Simulation summary

Li2GeO3 [Cmc21]
functional: MACE-MPA-0 (machine-learned potential)
formation energy per atom: -2.1 eV per atom

Ru3Pt [Imm2, orthorhombic]
functional: LDA
remark: doubtful: it includes the strain energy of another functional's geometry
formation energy per atom: 0.1 eV per atom

SeS5 [C2, monoclinic]
functional: optB88-vdW
formation energy per atom: -0.1 eV per atom

ZrAgGe [I4/mmm, tetragonal]
functional: PBEsol
formation energy per atom: -0.6 eV per atom